Computed values

Q: What does r2SCAN give for ZnSc3GaAl2O10 (C2/c, no. 15)?
A: The ΔEf is -3.2 eV/atom.

Q: What does r2SCAN give for the Lu-Sc-Pd compound LuScPd (C2/m, no. 12)?
A: The ΔEf is -0.7 eV/atom.

Q: What does r2SCAN give for SrB3C3 clathrate?
A: The ΔEf is 0.0 eV/atom.

Q: What does r2SCAN give for the scandium chromium carbide Sc3CrC3 (Cmcm, no. 63)?
A: The ΔEf is -0.5 eV/atom.

Task: estimate the r2SCAN result for the calcium silver silicide Ca2AgSi2 (C2/m, no. 12).
Answer: ΔEf -0.5 eV/atom

Q: What does r2SCAN+U+rVV10 give for Ni4(Se2O7)(SeO4)3 (Amm2, no. 38)?
A: The ΔEf is -0.9 eV/atom.

Q: What does r2SCAN give for the rubidium barium rhenium oxide RbBa2ReO6 (P2_1/c, no. 14)?
A: The ΔEf is -2.5 eV/atom.

Task: estimate the r2SCAN result for Sc6Ge2VS6 (Fm-3m).
Answer: ΔEf -1.8 eV/atom

Q: What does r2SCAN give for the Cu-Be compound Cu4Be (I4/mmm, no. 139)?
A: The ΔEf is 0.0 eV/atom.

Task: estimate the r2SCANh result for the zinc titanium ruthenium oxide Zn15Ti16RuO48 (R3, no. 146).
Answer: ΔEf -2.7 eV/atom

Task: estimate the r2SCAN+rVV10 result for Rh2InGa (P4/mmm).
Answer: ΔEf -0.6 eV/atom

Q: What does r2SCAN give for the zirconium tantalum carbide Zr4Ta9C11 (P-3m1, no. 164)?
A: The ΔEf is -0.8 eV/atom.